Calculated properties

gaseous NbF4(OiPr), name: tetrafluoro(isopropoxo)niobium; binary-encounter-Bethe (BEB) theory on G0W0 levels//ωB97X-D3(BJ) (remark: not checked against measurements); total electron impact ionisation cross-section at 15 eV 0.529 Å²; total electron impact ionisation cross-section at 20 eV 3.77 Å²; total electron impact ionisation cross-section at 30 eV 9.50 Å²; total electron impact ionisation cross-section at 50 eV 15.2 Å²; total electron impact ionisation cross-section at 70 eV 17.3 Å²; total electron impact ionisation cross-section at 100 eV 18.0 Å²